## clean (010) surface of β-Ga<sub>2</sub>O<sub>3</sub>, surface Ga atom (bonded to 3 O, and to Cl of the adsorbate; 0.1 Å above the adsorbate-free surface's top heavy atom) beside the adsorbed product of the step MoO2Cl2 → MoO2Cl* + Cl*, coverage 0.73 per nm²
r2SCAN+rVV10 results
remark: the surface is metastable, as it has a lower form; the product may have lower forms
smallest bonded Ga–O distance: 1.75 Å
longest Ga–O bond length: 1.92 Å
surface–adsorbate Ga–Cl bond length: 2.26 Å

## antipolar o-ZrO<sub>2</sub> (Pbca) with Ti substituted at 6.25% of the cation sites, clamped to the polar phase's (111) plane at +2% biaxial strain, in its own lowest orientation, one quasi-random Zr30Ti2O64 cell
GGA-PBEsol results
remark: not checked against measurements
calculated E<sub>gap</sub> (counting any defect levels): 2.90 eV

## SiOCH model surface of methylated a-SiO<sub>2</sub> (2.8 Si-CH<sub>3</sub>/nm², 1.4 OH/nm²), (2,4-dimethylpentadienyl)(ethylcyclopentadienyl)ruthenium adsorbed on a full inhibitor layer of (dimethylamino)trimethylsilane (bound by SiMe3(NMe2) + H* → SiC3H9* + C2H7N; 0.7 per nm²), 1.45 nm² cell
HSE06-D3(BJ)//r2SCAN+rVV10 results
remark: not checked against measurements; one patch of a glass that a learned potential made; the slab may have a lower form
molecular adsorption energy (negative if bound): -0.77 eV

## gas-phase reaction PH2Br → PH + HBr
transition-state theory on ωB97M(2)//ωB97M-V results
remark: not checked against measurements; the products need a change of spin
log10(k∞/s⁻¹) at 200 °C: -18.6
log10(k∞/s⁻¹) at 300 °C: -12.8
log10(k∞/s⁻¹) at 400 °C: -8.8

## gas-phase dissociative ionization e⁻ + GeCl2(NMe3) → GeCl2⁺ + NMe3 + 2 e⁻
PBE0-D3(BJ)//ωB97X-D3(BJ) results
remark: not checked against measurements
minimum energy thermochemically required for the reaction at 0 K: 11.19 eV

## dipolar dissociation (DD) channel e⁻ + GeF<sub>2</sub>(NH<sub>2</sub>)<sub>2</sub> → F⁻ + [GeF(NH<sub>2</sub>)<sub>2</sub>]⁺ + e⁻ (gas phase)
ωB97M-V//ωB97X-D3(BJ) results
remark: not checked against measurements
minimum energy thermochemically required for the reaction at 0 K: 9.29 eV

## the gas-phase reaction GaCl2(StBu) → GaCl2(SH) + Me2C=CH2
ωB97M-V//PBE0-D3(BJ) results
remark: not checked against measurements
single-step barrier height in enthalpy at 298 K: 198.5 kJ/mol
activation Gibbs energy ΔG‡ at 298 K and 1 bar for a single step: 190 kJ/mol
activation Gibbs energy ΔG‡ at 500 K and 1 bar for a single step: 186 kJ/mol
activation Gibbs energy ΔG‡ at 700 K and 1 bar for a single step: 181 kJ/mol

## Si(100)-(2×1) slab fully Cl-capped at the dimers, one Cl per dimer atom, etch step (*Si)2SiCl2 + Cl2(g) → (*Si)SiCl3 + *SiCl (Cl2 breaking the Si-Si back bond; once the site has reacted with 1 Cl2), 1.18 nm² cell
rev-vdW-DF2//r2SCAN+rVV10 results
remark: not checked against measurements; includes the strain of a crowded layer
binding energy of the reactant on the surface before reaction (negative if bound): -0.20 eV
reaction energy referenced to the separated reactants: -2.48 eV

## an O vacancy with added N near the interface of amorphous SiO2 on amorphous InGaZnO4, 2.2 Å into the amorphous InGaZnO4 from interface 1
HSE results
remark: one site in one model; this method missed its lab check
isotropic N-14 hyperfine coupling constant of the atom with the largest spin density, charge state +3: 19.8 MHz

## Si(OSiH<sub>3</sub>)<sub>2</sub>(CH<sub>3</sub>)-OSiH<sub>3</sub> + H2O reaction (aqueous, H<sub>2</sub>SO<sub>4</sub>-assisted, Si-O cleavage, low-k OSG cluster model), 3 further explicit waters, etchant at 1 mol/L, its parts already together, an alternative to the lowest path found, associative path
ωB97M-V/SMD//B3LYP-D4 results
remark: this method missed its lab check
effective activation Gibbs energy at 25 °C (maximum rise above the lowest preceding minimum, reactants included): 92.0 kJ/mol

## gas-phase reaction [Zn(CF3)2]2 → 2 Zn(CF3)2
a collision-limit estimate on r2SCAN-D4//PBE0-D3(BJ) results
remark: not checked against measurements; the dimer is a loose pair
log10 of the upper-bound first-order rate constant (s⁻¹) in the high-pressure limit at 200 °C: 12.2

## gaseous PHEt, name: ethylhydridophosphorus
r2SCAN-D4//ωB97X-D3(BJ) results
remark: not checked against measurements
first vertical ionization energy: 8.91 eV
ionization energy (adiabatic, cation rearranged): 7.99 eV
EA_vert: 0.73 eV
adiabatic electron affinity EA_ad: 0.87 eV
vertical detachment energy of the anion: 0.87 eV